Relaxed structures from a DFT study of the gas-phase ligand exchange TiCpCl3 + AlH3 → TiHCl3 + AlH2Cp

They can include metastable forms and fragments. Learned potentials proposed many of the starting structures.

The products' complex (1 Al, 5 C, 3 Cl, 8 H and 1 Ti atoms, singlet), relaxed in ωB97X-D3(BJ):
18
pbc="F F F"
Ti 0.268 -2.391 0.313
C 0.461 2.147 -0.509
H 1.247 2.9 -0.467
C 0.464 0.986 -1.323
H 1.233 0.696 -2.038
C -0.71 0.233 -1.022
H -1.03 -0.683 -1.518
C -1.429 0.936 -0.01
H -2.358 0.6 0.452
C -0.708 2.115 0.302
H -0.97 2.84 1.073
Cl 0.988 -2.778 -1.744
Cl -1.899 -2.838 0.272
Cl 1.289 -3.638 1.747
Al 0.555 0.289 0.802
H -0.259 -1.135 1.425
H 1.398 0.821 2.02
H 1.459 -1.1 0.225
